Cu(C3H4O3N)2·2H2O (space group #2); r2SCAN+rVV10; G: 9.2 GPa; tensile modulus: 24.0 GPa; Poisson's ratio σ: 0.30; ρ: 2.03 g/cc; bulk modulus (K): 16.9 GPa; universal elastic anisotropy (AU): 3.0
NiRu2Rh2 intermetallic (space group #15); r2SCAN; Ru quadrupolar coupling constant CQ (absolute value): 21.1 MHz; highest ν_NQR(Ru): 5.92 MHz; EFG tensor eigenvalue Vzz for Rh: -2.52 ×10²¹ V/m²; asymmetry parameter η of the Rh EFG tensor: 0.66
rubidium thallium tungsten fluoride RbTl2WF6 (space group #12); r2SCAN+U; μ_0M_s: 0.18 T
Pt2SnTe3 (space group P-3m1); r2SCAN+rVV10; R(450 nm): 57 %; R(550 nm): 59 %; R(633 nm): 58 %; R(650 nm): 58 %
NiPSe (space group #14); r2SCAN; E_form: -0.33 eV/atom
rock-salt thorium monophosphide; r2SCAN; bare intraband plasma frequency ħω_p: 5.63 eV; energy of the lowest plasmon mode: 5.68 eV; solar absorptance of an opaque sample: 49 %; luminous transmittance T_lum for a 10 nm thin film: 69 %; ⟨ε2^inter⟩ (800–2500 nm): 5.9
RhIrSi (space group F-43m); r2SCAN; E_form: -0.64 eV/atom
RhPtZnAl (space group P4mm); r2SCAN; E_form: -0.87 eV/atom
Cl6NaTeTl (space group #163); r2SCAN+rVV10 shifted to the HSE06 gap; n⊥c (λ = 589 nm): 2.17; n (E ∥ c, λ = 589 nm): 2.19
TaNi3Zn2 intermetallic (space group #123); r2SCAN; bulk modulus K: 186 GPa
hafnium zirconium antimonide HfZrSb (space group #139); r2SCAN; worst-axis resistivity scaling figure of merit ρ0 × λ: 25.4 ×10⁻¹⁶ Ω m²
La4Pd12Cu intermetallic (space group #229); r2SCAN; density of states at the Fermi energy: 0.22 per eV per atom